{"compound": "Na2PbMgO4", "space_group": "P2/m", "method": "PBEsol", "Fröhlich αe": 1.32, "binding energy of the large electron polaron [meV]": 80.1, "ε∞ (polaron model input)": 4.08, "zero-frequency permittivity ε(0) used in polaron modelling": 11.5, "mean longitudinal optical phonon energy ħω_LO [meV]": 60}
{"compound": "barium lithium hydride", "space_group": "Pm-3m", "method": "r²SCAN", "Fröhlich αe": 1.07, "binding energy of the large electron polaron [meV]": 126.7, "Fröhlich hole–LO-phonon coupling constant α": 1.07, "binding energy of the large hole polaron [meV]": 127.3, "ε∞ (polaron model input)": 4.49, "zero-frequency permittivity ε(0) used in polaron modelling": 13.8}
{"compound": "AlTaO4", "space_group": "I41md", "method": "r²SCAN", "Fröhlich αe": 3.19, "binding energy of the large electron polaron [meV]": 276.2, "Fröhlich hole–LO-phonon coupling constant α": 3.45, "binding energy of the large hole polaron [meV]": 301.3, "ε∞ (polaron model input)": 4.31, "zero-frequency permittivity ε(0) used in polaron modelling": 29.5}
{"compound": "zinc aluminum selenide", "space_group": "I-4", "method": "r²SCAN", "Fröhlich αe": 0.53, "binding energy of the large electron polaron [meV]": 19.5, "Fröhlich hole–LO-phonon coupling constant α": 1.32, "binding energy of the large hole polaron [meV]": 49.4, "mean longitudinal optical phonon energy ħω_LO [meV]": 37, "ε∞ (polaron model input)": 5.64}